- a free-standing (011) film of 12 cation layers cut from polar orthorhombic (Pca21) HfO2, polar axis c, with 1 × (F⁻ added on the positive face and O replaced by F on the negative face) per 37 Å² cell: r2SCAN+rVV10 (remark: not checked against measurements) mean bond length of F bound to 1 cation (at the polarization's positive face) 1.90 Å, mean Bader charge of F bound to 1 cation (at the polarization's positive face) -0.69 e, average M–O_2c bond length on the positive polar face 1.97 Å, average q_Bader of O bound to 2 cations (P+ face) -1.25 e, average M–O_3c bond length on the positive polar face 2.09 Å, average q_Bader of O bound to 3 cations (P+ face) -1.29 e
- amorphous In-Zn mixed oxide with a molar In-to-Zn ratio of 5:1, O atom (bonded to 4 In at 2.10 to 2.38 Å), defect-free, melt-quenched sample 1: r2SCAN with semicore states (remark: such values missed their lab check; a learned potential made the glass) C_Q (e²qQ/h) of ¹⁷O 2.10 MHz
- gaseous SiBr(CH3)3: ωB97X-D3(BJ) μ 2.55 D
- dissociation of adsorbed SiHF into adsorbed SiH and F on Mo/Si-terminated tetragonal MoSi2(110): harmonic transition-state theory on r2SCAN+rVV10//rev-vdW-DF2 (remark: the same calculation in rev-vdW-DF2 missed its lab check on barriers) log10 of the forward rate constant in s⁻¹ at 200 °C 3.4, log10 of the forward rate constant in s⁻¹ at 300 °C 5.0, log10 of the forward rate constant in s⁻¹ at 400 °C 6.2, log10 of the reverse rate coefficient in s⁻¹ per surface site at 300 °C, for unit coverages of the reacting species 7.5
- amorphous In-Ga mixed oxide with a molar In-to-Ga ratio of 2:1, O atom (bonded to 2 In and 1 Ga at 1.83 to 2.22 Å), defect-free, melt-quenched sample 1: r2SCAN with semicore states (remark: such values missed their lab check; a learned potential made the glass) C_Q (e²qQ/h) of ¹⁷O 4.71 MHz
- solid Ca(C14H23)2(thf) (C14H23 has SMILES CC(C)c1cc(C(C)C)c(C(C)C)[cH-]1), hypothetical C2/c molecular crystal with 2 formula units in the primitive cell, packing taken from the Sr analog: PBE0-D4//rev-vdW-DF2 (remark: the same calculation in rev-vdW-DF2 missed its lab check on differences between like compounds) sublimation energy excluding zero-point and thermal contributions 145.0 kJ/mol, ΔH_subl at 298 K (est., static energy less 2RT) 140.0 kJ/mol, D4 dispersion correction to the static sublimation energy 160.3 kJ/mol
- 2×1-reconstructed (100) face of silicon with each row consisting of identically oriented NH2–Si–Si–H dimers, band of the bend of SiH bonded to three Si (8 modes per cell), cell area 1.2 nm²: DFT-PBEsol intensity-weighted centroid of the harmonic frequencies 580 cm-1
- tetragonal (P42/nmc) ZrO2 with Al on 6.25% of the cation sites and compensating vacancies on 1.56% of the O sites, clamped to the polar phase's (001) plane at -3% biaxial strain, in its own lowest orientation, one quasi-random Zr30Al2O63 cell: r2SCAN+rVV10 (remark: this method missed its lab check) average clamped static dielectric constant 35.4, static ε33^S/ε0 (axis 3 along both the film normal and the fourfold axis) 18.5, smallest principal static relative permittivity, strain-clamped 18.4, intermediate principal value of the clamped static dielectric tensor 37.5, largest eigenvalue of the static dielectric tensor at fixed strain 50.2
- gaseous CuCl2, name: copper dichloride: binary-encounter-Bethe (BEB) theory on Hartree-Fock orbitals with an ωB97M-V threshold (remark: not checked against measurements; Hartree-Fock's electronic state may differ from DFT's) total EI cross section (12 eV) 0.175 Å², total EI cross section (15 eV) 1.30 Å², total EI cross section (20 eV) 3.50 Å², total EI cross section (30 eV) 6.30 Å², total EI cross section (50 eV) 8.61 Å², total EI cross section (70 eV) 9.09 Å²
- bond scission of adsorbed CH2C(O)CH2O that gives CH2C(O)CHO* and H* on copper (111): rev-vdW-DF2 (remark: not checked against measurements) reaction energy at infinite separation of the adsorbed species 0.40 eV
- low-density a-InGaZnO4 model with ρ = 5.53 g·cm⁻³, O atom (bonded to 2 In and 1 Ga at 1.89 to 2.11 Å), defect-free, melt-quenched sample 2: HSE06 on r2SCAN geometries (remark: such values missed their lab check; a learned potential made the glass) C_Q (e²qQ/h) of ¹⁷O 4.92 MHz
- theta-alumina, N replacing O (NO), charge 0, spin 1/2, on the O site with 3 Al at a mean 1.79 Å, about Cs symmetry, nucleus: O with 3 Al at 1.76 to 1.88 Å, 2.61 Å from the atom with the most spin: DD-PBE0 on HSE06 geometries isotropic hyperfine parameter a for ¹⁷O -22.9 MHz, ¹⁷O anisotropic HFCC A_aniso (A∥ = A_iso + 2A_aniso) -8.88 MHz, ¹⁷O NQCC 3.23 MHz, atomic spin population (Voronoi partitioning) 0.050 electrons
- bridged organosilica glass (SiCOH) with 25% CH2 and 75% O bridges (simulated as Si32C16O48H32), reaction Si-C + H2O → Si-OH + H-C of one molecule with one Si-C bond, lowest of all such bonds tested: rev-vdW-DF2 on r2SCAN+rVV10 geometries (remark: the same calculation in r2SCAN+rVV10 missed its lab check on reaction energies; the glass is a bond-switching model) ΔE_rxn (vs. free molecule + empty glass, negative = favourable) -1.05 eV
- reaction Ir(hfac)* + O* → Ir(CF3C(O)CC(CF3)O)* + OH* on Ir(211), hfac: hexafluoroacetylacetonate: RPBE//rev-vdW-DF2 (remark: this method puts whole depositions too far uphill) reaction energy at infinite separation of the adsorbed species -0.01 eV
- clean Rh(111) surface, C atom (bonded to 3 H and Si; one of 3 alike) of intact adsorbed SiMe3(OMe), surface concentration Γ = 1.01 nm⁻²: RPBE ΔSCF on r2SCAN+rVV10 geometries (remark: its lab check passed, but had no case like this) C 1s BE (vs. EF, one-point calibration to experiment) 283.80 eV
- otherwise hydrogen-terminated Si(001) 2x1 surface whose outermost substrate layer is Ge, reaction Cl* + H* → HCl(g) (recombinative desorption) at neighbouring atoms of two dimers in one row (Ge-Cl and Ge-H), 2.36 nm² surface cell: r2SCAN+rVV10 zero-point energy correction to the reaction energy to the separated products -0.06 eV
- bare (10-10) face of hexagonal wurtzite ZnO, ligand transfer O* + TiF4 → O-TiF3* + F*, which hands F to a top Zn atom (originally bonded to 3 O), 1.34 nm² surface cell: ωB97M-V//r2SCAN+rVV10 (remark: not checked against measurements; a higher saddle may lie on the way; the ligand ends on another atom; the saddle may be that of another motion) barrier height measured from the adsorbed state 0.91 eV, ΔETS (relative to the separated reactants) -1.55 eV, reverse reaction barrier 0.95 eV
- the gas-phase reaction AsBr3 → AsBr2 + Br: ωB97M-V//PBE0-D3(BJ) bond-breaking enthalpy at 298 K 233.6 kJ/mol, reaction free energy at 298 K and 1 bar 192 kJ/mol, reaction free energy at 500 K and 1 bar 164 kJ/mol, reaction free energy at 700 K and 1 bar 135 kJ/mol
- gadolinium-doped ZrO2 in the polar Pca2_1 phase, Gd on 12.5% of cation sites with compensating V_O on 3.12% of O sites, (111) film with εxx = εyy = 0% in the film plane, one quasirandom Zr28Gd4O62 supercell, monodomain, index 1 for the long axis, index 3 for the polarization direction relative to fluorite: r2SCAN+rVV10 (remark: not checked against measurements; a more distorted form of the stress-free polar phase is lower) stiffness tensor element c44 69 GPa, stiffness tensor element c55 65 GPa, stiffness tensor element c66 96 GPa
- native cobalt oxide, modelled as wurtzite CoO(0001) with 5.7 bridging OH/nm², reaction O-H* + Ru(tmm)(CO)3 → O-Ru(CO)3(tmm·H)* (Ru(tmm)(CO)3 = tricarbonyl(trimethylenemethane)ruthenium) at a full inhibitor layer of acetic acid (bound by AcOH + OH* → C2H3O2* + H2O; 5.7 per nm²), less one molecule per cell,, 1.40 nm² slab cell, gas phase at 10 Pa: transition-state theory on optB88-vdW//r2SCAN+rVV10 (remark: not checked against measurements; a higher saddle may lie on the way; an unconfirmed saddle; other bonds change too; this method nearly closes the oxide's gap; with estimated vibrations) log10 of the site-normalized net reaction rate in s⁻¹ at 150 °C, with competing channels neglected -8.8, log10 of the site-normalized net reaction rate in s⁻¹ at 250 °C, with competing channels neglected -7.3, log10 of the site-normalized net reaction rate in s⁻¹ at 350 °C, with competing channels neglected -6.4
- gas-phase dissociative electron attachment e⁻ + Nb(NtBu)F → Nb(NtBu)⁻ + F: r2SCAN-D4//ωB97X-D3(BJ) (remark: not checked against measurements) thermodynamic threshold (T = 0 K) 5.30 eV
- amorphous InGaZnO_x (In/Ga/Zn molar ratio 1/3/2), Ga atom (bonded to 5 O; 3.86 Å from the defect) at interstitial H (charge -1; as a hydroxyl; nearest metals Zn at 2.4 Å, Zn at 2.5 Å, Zn at 2.8 Å, In at 2.9 Å and Ga at 2.9 Å): LAK on r2SCAN geometries (remark: such values missed their lab check; a learned potential made the glass; metals trap two of the electrons, and in HSE06 such forms are almost never as stable as charge +1) ⁷¹Ga C_Q -12.9 MHz
- amorphous TiO2 with 4.1 OH per nm², reaction C3H9OSi* + H2 → C3H10OSi + H* at a full inhibitor layer of (dimethylamino)trimethylsilane (bound by SiMe3(NMe2) + H* → SiC3H9* + C2H7N; 3.4 per nm²), 1.46 nm² cell: optB88-vdW//r2SCAN+rVV10 (remark: r2SCAN+rVV10 missed its lab check on layers' densities and losses; one patch of a glass that a learned potential made) barrier height measured from the adsorbed state 1.83 eV, saddle-point energy relative to the isolated reactants 1.69 eV, reaction energy to the adsorbed products, relative to the separated reactants 1.63 eV, ΔE_rxn (separated reactants → separated products) 2.36 eV, product desorption energy 0.73 eV
- O vacancy near the amorphous Al2O3/amorphous InGa3Zn2O8 interface, 6.7 Å into the amorphous InGa3Zn2O8 from interface 2, total charge 0, reaction: the O vacancy + H2 → 2 H on its cations: DFT-r2SCAN (remark: one path at one site in one model; not checked against measurements) energy of the reaction-path starting point relative to the neutral site and H2 at infinite separation 0.52 eV, apparent activation energy relative to the separated neutral site and gas-phase H2 1.66 eV, final-state energy, EFS, with the bare neutral site and H2 in the gas phase as the energy zero 0.82 eV